Computed values

compound	space group	case	method	computed band gap [eV]	measured
As (arsenic)	P-3m1	-	HSE06+D3(BJ)	0.0	As (grey amorphous): band gap 1.2 eV (300 K)
MgPd5	Cmmm	(001) plane strained biaxially by +1.2%	DFT (r2SCAN)	0.0	-
CuAgIn2Se2Te2	P1	+2.25% shear, axes [010] and [100]	hybrid DFT (HSE06)	0.9	-
B3N2P	Imm2	(100) plane strained biaxially by +3.6%	hybrid DFT (HSE06)	1.1	-